Simulation summary

CaIn2BaCl6 (R3) by LDA → electron effective mass 0.85 m_e
monoclinic Pb1 Sn5 Te6 (C2/m, No. 12) by HSE06 (remark: doubtful) → electron effective mass 0.12 m_e
Li4CdN2 (C2/m), -2.4% biaxial strain in the (0001) plane by PBEsol (remark: doubtful) → electron effective mass 0.61 m_e
trigonal Bi1 Br6 Cd1 Rb1 (P312, No. 149) by PBEsol (remark: doubtful: two programs disagree under PBEsol) → electron effective mass 0.68 m_e
MgPbZnSe3 (P3m1) by r2SCAN → electron effective mass 0.24 m_e
Sr2ZrPbO6 (R3) by LDA → electron effective mass 0.50 m_e
BaSi4O9 (C2) by AM05 → electron effective mass 0.64 m_e
LaCdPTe (R-3m) by vdW-DF → electron effective mass 0.13 m_e
Ge3C4 (C2/m) by r2SCAN → electron effective mass 0.36 m_e
TiZr2S5Se (Cm) by TM (remark: doubtful) → electron effective mass 0.66 m_e
Mg4ZnSe5 (R-3m) by LDA → electron effective mass 0.26 m_e
6H-ZnS by PBEsol → electron effective mass 0.17 m_e [experiment: ZnS (hexagonal (C6v)): electron mass 0.28 m_e (single crystal)]